Calculated properties

When NiP in Cmcm (on the lattice of MoP) is calculated with OFR2, the density of states within about 0.2 eV of the Fermi level is 0.542 states/eV per atom and the mean Fermi velocity is 4.804 10⁵ m/s.

When V3RuN in Pm-3m is calculated with DFT-LDA, the density of states within about 0.2 eV of the Fermi level is 0.805 states/eV per atom.

We ran HSE06 hybrid DFT on Ba3MgN in Pm-3m, cubic and found that its density of states within about 0.2 eV of the Fermi level is 0.745 states/eV per atom, its shear modulus (Hill average) is 18.09 GPa, its Young's modulus (Hill average) is 44.61 GPa, its elastic constant C11 is 50.86 GPa, its elastic constant C12 is 16.31 GPa and its elastic constant C44 is 18.66 GPa.

We ran DFT-LDA on Ag2ZnGeTe4 in I-42m, tetragonal and found that its density of states within about 0.2 eV of the Fermi level is 0.140 states/eV per atom.

We ran HSE06 hybrid DFT on Ba3SnO in Pm-3m, cubic (with the lattice vectors of Sr3SnO) and found that its density of states within about 0.2 eV of the Fermi level is 0.050 states/eV per atom.

We ran BLYP on W2MoSi2C5 in P3m1 and found that its density of states within about 0.2 eV of the Fermi level is 0.428 states/eV per atom.

When LaScNi2Sn2 in P-3m1, trigonal is calculated with SOGGA, the density of states within about 0.2 eV of the Fermi level is 0.489 states/eV per atom.

We ran HSE06 hybrid DFT on TaZnAl2 in I-4m2, tetragonal (with the lattice vectors of WZnAl2) and found that its density of states within about 0.2 eV of the Fermi level is 0.269 states/eV per atom and its mean Fermi velocity is 6.792 10⁵ m/s.

When Ag7Cu in Fmmm is calculated with SCAN+rVV10, the density of states within about 0.2 eV of the Fermi level is 0.264 states/eV per atom.

When β1-Cu3Al in Fm-3m, cubic is calculated with r2SCAN+D3(BJ), the density of states within about 0.2 eV of the Fermi level is 0.252 states/eV per atom and the mean Fermi velocity is 12.29 10⁵ m/s.

When Y3NiGa3Si2 in P-62m is calculated with HSE06 hybrid DFT, the density of states within about 0.2 eV of the Fermi level is 0.367 states/eV per atom.

We ran r2SCAN+rVV10 on Mg4IrPdIn2 in P-6m2, hexagonal and found that its density of states within about 0.2 eV of the Fermi level is 0.483 states/eV per atom.

We ran HSE06 hybrid DFT on ordered LaIn0.5Al0.5 in P4/mmm, tetragonal and found that its density of states within about 0.2 eV of the Fermi level is 0.331 states/eV per atom and its mean Fermi velocity is 4.552 10⁵ m/s.

When V2Al3 in C2/m is calculated with HSE06 hybrid DFT, the density of states within about 0.2 eV of the Fermi level is 0.223 states/eV per atom, the shear modulus (Hill average) is 99.75 GPa, the Young's modulus (Hill average) is 242.1 GPa, the Poisson's ratio (Hill average) is 0.214, the longitudinal speed of sound in a polycrystal is 8.017 km/s and the transverse speed of sound in a polycrystal is 4.838 km/s.

We ran rVV10 on SnSeTe in P63mc (on the lattice of TiSeTe) and found that its density of states within about 0.2 eV of the Fermi level is 0.724 states/eV per atom.

When Y4PdZn in P4/mmm, tetragonal is calculated with r2SCAN meta-GGA, the density of states within about 0.2 eV of the Fermi level is 0.994 states/eV per atom.